Calculated properties

crystal  symmetry  functional  remark  energy of mixing from In3AlP3As and In3AlP3Sb in the Aem2 structure [meV/atom]
Al2AsIn6P6Sb  No. 8  LDA  doubtful: it includes the strain energy of another functional's geometry  2.979